First-principles data

compound & space group & theory & result \\
\hline
Ta4W2Mo3 & P-3m1 & DFT (r2SCAN) & G 92.0 GPa; modulus of elasticity 246 GPa; Poisson's ratio 0.34; density 15.3 g cm⁻³; K 251 GPa; universal elastic anisotropy index 0.36 \\
Rb$_2$LiNbS$_4$ (rubidium lithium niobium sulfide) & Fddd & r2SCAN+rVV10 & shortest Nb–S distance 2.28 Å; shortest Li–S distance 2.39 Å; shortest Rb–S distance 3.49 Å \\
anti-Ruddlesden-Popper Ca$_4$Sb$_2$O & I4/mmm & r2SCAN+rVV10 & dE_g/dP -33.1 meV/GPa; calculated volume deformation potential of the band gap a$_V$ 1.83 eV; calculated rate of change of the minimum vertical gap with the natural logarithm of volume 1.40 eV; K 55.3 GPa \\
ScCuAg intermetallic & I4mm & DFT (r2SCAN) & elastic stiffness constant C$_{11}$ 131 GPa; elastic stiffness constant C$_{12}$ 95.8 GPa; elastic stiffness constant C$_{13}$ 80.1 GPa; elastic stiffness constant C$_{33}$ 171 GPa; elastic stiffness constant C$_{44}$ 48.5 GPa; elastic stiffness constant C$_{66}$ 88.2 GPa \\
V2WCr & Immm & DFT (r2SCAN) & reflectance at 450 nm 58 %; reflectance at 550 nm 57 %; reflectance at 633 nm 57 %; reflectance at 650 nm 58 % \\
BaMgCdAs2 & P3m1 & r2SCAN+rVV10 & shortest Cd–As distance 2.72 Å; shortest Mg–As distance 2.73 Å; shortest Ba–As distance 3.30 Å \\
C$_{20}$H$_{18}$Fe$_3$N$_4$O$_{18}$ & P$\bar{1}$ & r2SCAN+rVV10 & electron mass 3° off the [111] direction 2.7 mₑ; electron mass 17° off the [1$\bar{1}$1] direction 36 mₑ \\
Ni2Ge & P-62m & hybrid DFT (HSE06) & calculated band gap 0.0 eV \\